DFT results

Within DFT (r2SCAN), fcc Rh Σ3(112)[1-10] symmetrical tilt grain boundary with Pt solute (substituting on the most compressed Rh site, one solute atom per 0.71 nm²) (remark: this method missed its lab check) is found to have a solute segregation energy, referenced to a substitutional site in bulk Rh (negative values favour segregation) of 0.02 eV.